When a V_O+NH defect near the interface of monoclinic-phase HfO2(001) on amorphous SiO2 (at a depth of 0.7 Å in monoclinic HfO2 from interface 1) is calculated with hybrid DFT (HSE06) (remark: one site in one model; the passivant doesn't stay bonded at the defect; includes a wider rearrangement of the stack; this method missed its lab check), the ε(+6/+5) − E_VBM (monoclinic HfO2) is 0.15 eV.